{"formula": "bare W(110) surface", "case": "reaction Mo(PhEt)2 → C16H19Mo* + H* (by C-H scission; Mo(PhEt)2 = bis(ethylbenzene)molybdenum) at a full inhibitor layer of trimethoxy(propyl)silane (bound by Si(nPr)(OMe)3 → SiC5H13O2* + CH2O* + ½ H2; 2.0 per nm²), cell footprint 1.48 nm²", "xc": "r2SCAN+rVV10", "remark": "the inhibitors move aside, over an unknown barrier", "r‡(C–H) for the reacting atoms [Å]": 1.53, "r‡(H–W) for the reacting atoms [Å]": 2.93, "r‡(C–W) for the reacting atoms [Å]": 2.54}
{"formula": "amorphous In-Ga-O with In:Ga = 3:1", "case": "O atom (bonded to 3 In and 1 Ga; 3.70 Å from the defect) at an O vacancy (charge 0; the missing O was bonded to 4 In; nearest metals In at 1.8 Å, In at 2.2 Å, In at 2.3 Å, In at 2.4 Å and Ga at 3.6 Å)", "xc": "r2SCAN meta-GGA", "remark": "not checked against measurements; a learned potential made the glass; with the core hole its sign may differ", "initial-state O 1s binding energy relative to the average for oxygen in the defect-free film [eV]": 0.21, "O 1s BE shift (initial state only, same atom, defective minus pristine) [eV]": -0.08}
{"formula": "a-HfO₂ with a surface OH coverage of 6.7 per nm²", "case": "reaction O-H* + Hf(MeCp)2Me(OMe) → O-Hf(MeCp)2Me* + MeOH (Hf(MeCp)2Me(OMe) = methoxo(methyl)bis(methylcyclopentadienyl)hafnium) at a full inhibitor layer of butanethiol (bound by BuSH + OH* → C4H9S* + H2O; 3.3 per nm²), cell footprint 1.19 nm²", "xc": "r2SCAN+rVV10", "remark": "a surface atom is drawn up, over an unknown barrier; an unconfirmed saddle; one patch of a glass that a learned potential made", "shorter reacting H-O distance at the transition state [Å]": 1.10, "longer of the two H-O distances involved in the reaction at the transition state [Å]": 1.34, "shorter reacting Hf-O distance at the transition state [Å]": 2.18, "longer of the two Hf-O distances involved in the reaction at the transition state [Å]": 2.37}
{"formula": "Zr(NMe2)4 adsorbed on TiN(111), with a full layer of NH in the places of the next N", "case": "molecular adsorption, coverage 0.68 nm⁻²", "xc": "vdW-DF2", "remark": "not checked against measurements; an idealized termination", "adsorption energy, defined as E(adsorbate/surface) − E(surface) − E(free adsorbate) [eV]": -0.77}
{"formula": "aqueous Ge-O scission with HF₂⁻ as the etching species (Ge(OH)F₂-OGe(OH)₃ cluster for GeO₂)", "case": "plus 3 explicit H2O, etchant conc. 1 M, proceeding associatively", "xc": "ωB97M-V/C-PCM//B3LYP-D4", "remark": "this method missed its lab check", "Gibbs free energy of the reactant complex relative to the separated reactants at 25 °C [kJ/mol]": 9.4, "activation free energy ΔG‡ from the isolated reactants to TS1 at 25 °C (H transfer with formation of the Ge-F bond) [kJ/mol]": 19.2, "G(first intermediate, adduct) − G(separated reactants) at 25 °C [kJ/mol]": -47.3, "relative Gibbs energy of TS2 (Ge-F formation and H transfer, 25 °C, separated reactants = 0) [kJ/mol]": -19.5, "Gibbs free energy of the second intermediate (adduct) relative to the separated reactants at 25 °C [kJ/mol]": -59.4, "free energy of the H-transfer transition state TS3 relative to the isolated reactants at 25 °C [kJ/mol]": -42.4}
{"formula": "single interstitial Ge atom in a-TiN", "case": "largest-void insertion with ionic relaxation, mean of the per-site values", "xc": "r2SCAN meta-GGA", "remark": "a learned potential made the glass", "Bader charge of Ge at the saddle point of the lowest-barrier hop [e]": -0.57, "volume assigned to germanium by Bader partitioning at the transition state of the lowest-activation-energy hop [Å³]": 19.4, "magnetic moment of Ge at the saddle point of the lowest-barrier hop [μB]": 0.0, "d_min(Ge–X), X = any atom, at the lowest-energy-barrier saddle point [Å]": 2.08}
{"formula": "4H-SiC", "sg": "P63mc", "case": "B on C's site next to interstitial O, 4H polytype, charge 0, spin 1/2, on the hexagonal site of C, about Cs symmetry, nucleus: Si with 3 C at 1.87 to 1.89 Å and 1 B at 1.89 Å, 1.89 Å from the atom with the most spin, mean of 2 alike", "xc": "PBEsol on HSE06 geometries", "remark": "this charge is never the stable one", "spin-up minus spin-down electron count in the atom's Voronoi cell [electrons]": 0.018}
{"formula": "amorphous SiO2 with 4.1 OH per nm²", "case": "reaction O-H* + MoO2Cl2 → O-MoO2Cl* + HCl at a full inhibitor layer of bis(dimethylamino)dimethylsilane (bound by SiMe2(NMe2)2 + H* → SiC4H12N* + C2H7N; 2.1 per nm²), 1.45 nm² cell, gas at 10 Pa", "xc": "transition-state theory on optB88-vdW//r2SCAN+rVV10", "remark": "not checked against measurements; one patch of a glass that a learned potential made; the slab has a lower form; with estimated vibrations", "Arrhenius activation energy Ea with the adsorbed state as initial state, T = 400 °C [eV]": 0.87, "log10 of the surface reaction rate constant relative to the adsorbed state, k in s⁻¹, T = 400 °C": 6.7, "log10 of the backward rate constant (s⁻¹) at 400 °C": 10.9, "log10 of the reaction probability at 400 °C": -4.6}
{"formula": "gas-phase DI process e⁻ + SnCl₃(OAc) → 2e⁻ + SnCl₃⁺ + OAc", "xc": "PBE0-D3(BJ)//ωB97X-D3(BJ)", "remark": "not checked against measurements", "0 K thermochemical limit for the reaction [eV]": 12.06}
{"formula": "thermal ALD of RuSi on Ru/Si-terminated CsCl-type RuSi(110) from Ru(dmbd)(CO)3, then SiH4", "case": "doses: 10 Pa for 2 s then 100 Pa for 10 s, with 5 s purges, dmbd: 2,3-dimethylbutadiene", "xc": "a mean-field microkinetic model on optB88-vdW//rev-vdW-DF2 (worse than guessing on published processes)", "remark": "this model missed its lab check; growth from the precursor alone may be false; the model has no sink for the precursor's carbon, so any that stays limits growth; no growth of RuSi, with solid C favoured; that may be false, as this functional puts deposition too far uphill", "net growth per cycle (GPC) of Ru at 300 °C [atoms/nm²]": 0.00, "net growth per cycle (GPC) of Si at 300 °C [atoms/nm²]": 0.00, "net growth per cycle (GPC) of Ru at 400 °C [atoms/nm²]": 0.00, "net growth per cycle (GPC) of Si at 400 °C [atoms/nm²]": 0.00}
{"formula": "gas-phase reaction ZnHF → ZnH + F", "xc": "a collision-limit estimate on ωB97M(2)//PBE0-D3(BJ)", "remark": "not checked against measurements", "log10 of an upper bound on the high-pressure rate constant in s⁻¹ at 200 °C": -42.4, "log10 of an upper bound on the high-pressure rate constant in s⁻¹ at 300 °C": -32.1, "log10 of an upper bound on the high-pressure rate constant in s⁻¹ at 400 °C": -24.8}
{"formula": "FSG (SiOF) with 7 at.% F (modeled as Si₃₆F₈O₆₈)", "case": "one Xe atom, guest at the saddle point, in the migration bottleneck of one glass model, centred 2.28 Å from the nearest atom before gas insertion, tightest contact Xe to O 3.02 Å", "xc": "r2SCAN+rVV10", "remark": "the glass is a bond-switching model", "highest harmonic frequency from the guest-only partial Hessian [cm-1]": 120, "2nd largest harmonic wavenumber of the guest species with the host immobilized [cm-1]": 80}
{"formula": "step from cyclo[CCHCHCHCHCH]* and O* (initial state) to cyclo[CCCHCHCHCH]* and OH* (final state) on the Rh(211) facet", "xc": "harmonic transition-state theory on r2SCAN+rVV10//rev-vdW-DF2", "remark": "the same calculation in rev-vdW-DF2 missed its lab check on barriers; the slab's lower magnetic state isn't used", "log10 of the forward rate constant in s⁻¹ at 200 °C, per site at unit coverages": -0.9, "log10 of the forward rate constant in s⁻¹ at 300 °C, per site at unit coverages": 1.5, "log10 of the forward rate constant in s⁻¹ at 400 °C, per site at unit coverages": 3.3, "log10 kb (s⁻¹ per site, unit coverages) at 300 °C": 2.1}
{"formula": "amorphous TiO2 with 4.1 OH per nm²", "case": "reaction O-[C4H12NSi]* + MoO2Cl2 → O-MoOCl2(O[C4H12NSi])* at a full inhibitor layer of bis(dimethylamino)dimethylsilane (bound by SiMe2(NMe2)2 + H* → SiC4H12N* + C2H7N; 2.0 per nm²), less one molecule per cell,, 1.46 nm² cell, gas at 10 Pa", "xc": "transition-state theory on HSE06-D3(BJ)//r2SCAN+rVV10", "remark": "not checked against measurements; one patch of a glass that a learned potential made; with estimated vibrations", "log10 of the surface reaction rate constant relative to the adsorbed state, k in s⁻¹, T = 400 °C": 4.4}
{"formula": "non-crystalline SiO₂ with 1 mol of OH per 6 mol of Si (simulation cell Si₃₆O₇₅H₆)", "case": "reaction Si-OH + H2O → Si-OH + H2O of one molecule with one Si-OH bond, at one 1.61 Å bond picked as typical, with the attacked Si bonded to 4 O, and the leaving O to 1 H and 1 Si at an angle of 127° to the bond, with the molecule beside it, before it reacts", "xc": "r2SCAN+rVV10", "remark": "the glass is a bond-switching model", "Bader atomic charge Q of the attacked silicon centre [e]": 3.26, "QTAIM charge of the leaving O atom [e]": -1.48, "partial charge (Bader) on the molecule's O [e]": -1.25, "partial charge (Bader) on the transferred H [e]": 0.61}
{"formula": "H(ads) on the Ir (111) facet", "case": "least strongly bound atom of the H adlayer (10.3 nm⁻², 6 per cell), lowest-energy site, other adatoms remaining on the surface", "xc": "rev-vdW-DF2", "H vib. freq. (fixed host, min. of 3 modes) [cm-1]": 409, "ν_mid(H) (middle of 3 modes, fixed host) [cm-1]": 526, "H vib. freq. (fixed host, max. of 3 modes) [cm-1]": 2130}
{"formula": "interstitial C near the interface of SiO2 on 4H-SiC(11-20)", "case": "4.7 Å into the amorphous SiO2 from interface 1, bonded to 2 O + 1 Si at charge +2, bonded to 1 O + 2 Si at charge -2", "xc": "HSE06 hybrid DFT", "remark": "one site in one model; a metastable level; includes a wider rearrangement of the stack; the defect moves or rebonds away from this site; not converged with the cell's size; this method missed its lab check", "+1/0 CTL referenced to the VBM of amorphous SiO₂ [eV]": 2.96, "conduction band minimum of amorphous SiO₂ minus the (+1/0) charge transition level [eV]": 4.51}
{"formula": "gas-phase reaction WOI3 → WOI2 + I", "xc": "rev-vdW-DF2//PBE0-D3(BJ)", "remark": "not checked against measurements", "enthalpy of reaction at 298 K [kJ/mol]": 260.8}
{"formula": "cubic yttria", "case": "Asᵢ defect, at the energy minimum of the migration path", "xc": "GGA-PBEsol", "remark": "a rival form or path lies close; not checked against measurements", "lowest principal elastic dipole moment at charge -1 and EF = Ev (positive sign: defect expands the lattice) [eV]": 19.2, "median eigenvalue of Pij for q = -1 and EF = Ev (positive = lattice expansion) [eV]": 21.2, "highest principal component of the elastic dipole tensor, P_max (charge state -1, Fermi level at the valence band maximum, positive for expansion of the host) [eV]": 27.8}
{"formula": "diamond cubic Si", "sg": "Fd-3m", "case": "Ga on Si's site next to interstitial C, net spin 0 μB at charge +1 and 1 μB at charge 0, in a metastable form at charge 0", "xc": "DD-r2SCAN", "remark": "it has rearranged away from the named sites", "E(0/+) - E_VBM [eV]": 0.83, "donor ionization energy (0/+) [eV]": 0.32}
{"formula": "InF₃ surface with (011̄2) orientation", "case": "reaction In(acac)2* + F* → In vacancy + InF(acac)2(g) at a top In atom (originally bonded to 6 F), simulation cell with a 1.17 nm² cross-section parallel to the surface", "xc": "rev-vdW-DF2//r2SCAN+rVV10", "remark": "not checked against measurements; a state may be metastable; crowded by its periodic images", "energy required for desorption of the etch product [eV]": 3.43}
{"formula": "an extra Sc atom in amorphous InGaZnO4", "case": "charge +3, mean over cells", "xc": "HSE06 on r2SCAN geometries", "remark": "not checked against measurements; a learned potential made the glass; a lower path may be missing", "overall barrier to travel 10 Å from the most stable position [eV]": 3.15}
{"formula": "Ga₂O₃ with an amorphous structure", "case": "O atom (bonded to 3 Ga; 3.69 Å from the defect) at interstitial H (charge +1; as a hydroxyl; nearest metals Ga at 2.4 Å, Ga at 2.4 Å, Ga at 2.7 Å, Ga at 2.7 Å and Ga at 2.7 Å)", "xc": "HSE06 on r2SCAN geometries", "remark": "such values missed their lab check; a learned potential made the glass", "¹⁷O NMR quadrupolar coupling parameter C_Q [MHz]": 6.04}
{"formula": "gas-phase DEA channel SiCl(OH)₂ + e⁻ → SiCl(OH) + OH⁻", "xc": "ωB97M-V//ωB97X-D3(BJ)", "remark": "not checked against measurements", "0 K thermochemical limit for the reaction [eV]": 1.55}
{"formula": "bixbyite In2O3", "sg": "Ia-3", "case": "C on O's site next to C on O's site, in its lowest form at each charge", "xc": "HSE06 hybrid DFT", "remark": "not checked against measurements", "relaxation volume in charge state +4 with the Fermi level at the valence band maximum [Å³]": 22.9, "relaxation volume (charge state +4, electron reservoir at the CBM) [Å³]": 46.6, "biaxial strain coefficient of the defect formation energy ((001) plane, tensile positive), lowest value over all orientations, charge state +4, Fermi energy at the valence-band edge [meV/%]": -262, "biaxial strain coefficient of the defect formation energy ((001) plane, tensile positive), highest value over all orientations, charge state +4, Fermi energy at the valence-band edge [meV/%]": -237, "minimum ∂E_form/∂ε over orientations, uniaxial tension along [110] with lateral relaxation, charge state +4, Fermi level at Ev [meV/%]": -112, "max ∂E_form/∂ε for [110] uniaxial stress, tension positive, maximum taken over orientations, charge state q = +4, εF = VBM [meV/%]": -65}
{"formula": "SiFI3 adsorbed on Si-terminated C49-TiSi2(021) (axes a < c < b)", "xc": "detailed balance with unit sticking on r2SCAN+rVV10//rev-vdW-DF2", "remark": "the same calculation in rev-vdW-DF2 missed its lab check on binding energies; some starts fell apart, so it may be short-lived", "common logarithm of the desorption rate coefficient k_des in s⁻¹ at 200 °C": 11.9, "common logarithm of the desorption rate coefficient k_des in s⁻¹ at 300 °C": 12.8, "common logarithm of the desorption rate coefficient k_des in s⁻¹ at 400 °C": 13.4}
{"formula": "the reaction CH2NH2* → CH2* + NH2* on Mo(321)", "xc": "optB88-vdW//rev-vdW-DF2", "remark": "not checked against measurements", "reaction energy for separately adsorbed reactants and products [eV]": -1.11}
{"formula": "monoclinic InGaZnO₄ (IGZO)", "sg": "P2/m", "case": "Nᵢ defect, ordered cations, spin moment of 0 μB in the +5 charge state and 1 μB in the +4 charge state", "xc": "HISS", "remark": "one charge is never the lowest (negative U); an unsure charge correction; such values missed their lab check", "emission linewidth at 0 K for electron capture by the +5 charge state [eV]": 0.48}
{"formula": "gas-phase dissociation i-C3F7 → CF3CF + CF3", "case": "parent molecule: heptafluoroisopropyl radical", "xc": "PBE0-D3(BJ)//ωB97X-D3(BJ)", "remark": "not checked against measurements", "bond strength (BDE, 0 K) [eV]": 3.90}
{"formula": "an isolated pair of neutral Co and Sn atoms", "case": "lowest electronic state found, relative to the separate atoms", "xc": "scalar-relativistic Hartree-Fock", "remark": "not checked against measurements", "E_int at R = 2.2 Å [eV]": 0.675}
{"formula": "Cl⁻ production by DEA to gas-phase HfCl₄(PH₃) with HfCl₃(PH₃) as the neutral fragment", "xc": "ωB97M-V//ωB97X-D3(BJ)", "remark": "not checked against measurements", "0 K thermochemical limit for the reaction [eV]": 1.50}
{"formula": "an O vacancy in amorphous Ga-Zn oxide (Ga:Zn = 1:1)", "case": "mean over samples", "xc": "HSE06 (relaxed in HSE06)", "remark": "a learned potential made the glass; not checked against measurements; the RPA puts such levels lower in energy", "+2/0 transition level depth below the conduction band edge, from the global-minimum site of each charge state [eV]": 0.10}